DFT results

RbGa3Se2O6F6 (P6_3mc); r2SCAN meta-GGA; distance to the next valence band 0.00 eV
V2HfPbO8 (P-3m1); r2SCAN meta-GGA; distance to the next valence band 0.06 eV
CsPbBrCl2 (P4/mbm); r²SCAN+rVV10; distance to the next valence band 1.08 eV
Sr2P7Cl (C2/c); r²SCAN+rVV10; distance to the next valence band 0.00 eV
NaNb3O8 (sodium triniobate) (Ibam); r2SCAN meta-GGA; distance to the next valence band 0.00 eV
PaBrCl4 (Pnnm); r²SCAN+rVV10; distance to the next valence band 0.00 eV
CH3O7PrS (P43); r²SCAN+rVV10; distance to the next valence band 0.05 eV
C38H30Ge2O2Pt (P-1); r²SCAN+rVV10; distance to the next valence band 0.82 eV
AgCsF2 (Cmcm); r2SCAN meta-GGA; distance to the next valence band 0.00 eV
Sn2Ca3S7 (Ima2); r²SCAN+rVV10; distance to the next valence band 0.00 eV
RbCoZnH6 (P312); r2SCAN meta-GGA; distance to the next valence band 0.00 eV
Al2HgTeSe3 (P1); r²SCAN+rVV10; distance to the next valence band 0.09 eV
AgAcO2 (P6_3/mmc); r2SCAN meta-GGA; distance to the next valence band 0.03 eV
Cr2PrKO8 (P-3m1); r2SCAN meta-GGA; distance to the next valence band 0.02 eV
CaTh(PO4)2 (calcium thorium phosphate) (P-1); r2SCAN meta-GGA; distance to the next valence band 0.06 eV
HfNa8Sb4 (Fd-3m); r²SCAN+rVV10; distance to the next valence band 0.00 eV